DFT results

AlGa3Sb4 (P-43m), (110) surface by r2SCAN+rVV10 -> semilocal electron affinity 3.94 eV, semilocal ionisation energy 4.74 eV
FeZr2Ge2 (C2/m) by r²SCAN -> density 7.37 g/cm³, energy above competing phases 37 meV/atom, cohesive energy 5.44 eV/atom, states at Fermi level 0.41 per eV per atom
Al3Ta2 (C2/m) by r²SCAN -> root-mean-square Fermi velocity 5.15 10⁵ m/s, plasma frequency along a 4.55 eV, plasma frequency along b 4.41 eV, plasma frequency along c 4.00 eV
InBi3Te6 (R3m) by HSE06 -> calculated least direct gap 0.95 eV, calculated band gap with spin-orbit coupling 0.00 eV
In8MoP7F48 (P-1) by r²SCAN (remark: the magnetic order is undecided) -> net magnetic moment 0.02 μB/atom
body-centered cubic V, spin polarisation off by r²SCAN -> calculated band gap 0.00 eV; vs lab value: V (Im-3m): band gap = 0 eV (a metal, no gap)
Mg3Se2S (Cc), Ru on Mg's site by r2SCAN+rVV10, against HSE06's band edges -> defect's donor level, below the conduction-band bottom 2.45 eV, defect's acceptor level, above the valence-band top 2.90 eV, defect's deepest level, from the nearer band edge 1.40 eV
NbTi2C2 (C2/c), P as a dilute alloying solute by r²SCAN -> heat of solution of P on C's site -0.86 eV, heat of solution of P on C's site at saturation 2.14 eV, change of volume by one atom of P on C's site 9.8 Å³
KTP-type KSnO5As, (101) surface by r²SCAN (remark: may be polar) -> surface energy 1.04 J/m2
AuPrTe2 (Pbcm) by r2SCAN+rVV10 -> formation energy -1.11 eV/atom
TiY15Ge16O56 (Cm) by r²SCAN (remark: the magnetic order is undecided) -> largest atomic moment 0.68 μB, magnetisation 0.01 T
Tl3NaSe4 (P4/mcc) by r2SCAN+rVV10 -> volume 26.9 Å³/atom
CdDyCsSe3 (Cmcm) by r2SCAN+rVV10 -> shear modulus 18 GPa, Young's modulus 45 GPa
RuSrB (P4/nmm), (001) surface, sites: 1 by RPA, on RPBE's structures -> adsorption energy of H in the RPA -0.48 eV
Ba6Ga2O8(O2) (I4/m) by r²SCAN -> density 5.80 g/cm³, energy above competing phases 28 meV/atom, cohesive energy 5.12 eV/atom
BaBS3 (P1) by r2SCAN+rVV10 -> net magnetic moment 0.00 μB/atom